DFT results

[PET-OMat-S (machine-learned potential)] Na2MgMn3O8 (R-3m, no. 166): mean atomic volume = 11.4 Å3/atom
[LDA] NaBi (P4/mmm, no. 123): DOS within ~0.4 eV of E_F = 0.398 states/eV per atom
[GGA-PBE] (100)-oriented HfTiSi2 surface (Pmn21, no. 31), d_slab = 3.7 Å: DOS within ~0.2 eV of E_F = 0.695 states/eV per atom
[LDA] Pt2GeSi (P21/m), (010) surface, 7.3 Å film: work function = 5.00 eV